DFT results

activated complex in the gas-phase protolytic reaction between SiHCl2I and HI that yields SiCl2I2 and H2, reaction path with spin multiplicity 1 by ωB97X-D3(BJ) => d(H–H) of the forming bond 0.92 Å, H-H Mayer bond order (forming bond) 0.42